First-principles data

| Compound | Symmetry | Theory | Result |
|---|---|---|---|
| AgSb$_{2}$O$_{6}$ | C2/m | r²SCAN shifted to the HSE06 gap | refractive index at long wavelengths 2.42; electronic permittivity 5.87; refractive index at 589 nm 4.53; birefringence at long wavelengths 0.581; birefringence at 589 nm 3.773; onset of direct absorption at 1 per μm 1.90 eV |
| Ba$_{2}$LiNaCl$_{6}$ | P2$_{1}$/c | r²SCAN+rVV10 shifted to the HSE06 gap | refractive index at long wavelengths 1.73; electronic permittivity 2.99; refractive index at 589 nm 1.75; birefringence at long wavelengths 0.011; birefringence at 589 nm 0.012; Abbe number 46 |
| InBiLi$_{4}$O$_{6}$ | C2 | r²SCAN shifted to the HSE06 gap | refractive index at long wavelengths 1.95; electronic permittivity 3.79; refractive index at 589 nm 2.00; birefringence at long wavelengths 0.027; birefringence at 589 nm 0.025; Abbe number 23 |
| MgCuRbSe$_{2}$ | Cmme | r²SCAN+rVV10 shifted to the HSE06 gap | refractive index at long wavelengths 2.12; electronic permittivity 4.51; refractive index at 589 nm 2.22; birefringence at long wavelengths 0.028; birefringence at 589 nm 0.037; Abbe number 16 |
| NdSeF | P4/nmm | r²SCAN shifted to the HSE06 gap | refractive index at long wavelengths 2.47; electronic permittivity 6.10; refractive index at 589 nm 2.67; birefringence at long wavelengths 0.207; birefringence at 589 nm 0.331; onset of direct absorption at 1 per μm 2.14 eV |
| Rb2TlVI6 | R-3 | r²SCAN+U+rVV10 shifted to the HSE06 gap | refractive index at long wavelengths 2.12; electronic permittivity 4.50; refractive index at 589 nm 2.43; birefringence at long wavelengths 0.036; birefringence at 589 nm 0.223; onset of direct absorption at 1 per μm 1.89 eV |
| PdMgO$_{3}$ | R3c | r²SCAN shifted to the HSE06 gap | refractive index at long wavelengths 2.92; electronic permittivity 8.53; refractive index at 589 nm 3.42; birefringence at long wavelengths 0.108; birefringence at 589 nm 0.140; onset of direct absorption at 1 per μm 2.31 eV |
| LiPd2O4 | Imma | r²SCAN shifted to the HSE06 gap | refractive index at long wavelengths 2.61; electronic permittivity 6.80; refractive index at 589 nm 2.91; birefringence at long wavelengths 0.116; birefringence at 589 nm 0.289; onset of direct absorption at 1 per μm 2.37 eV |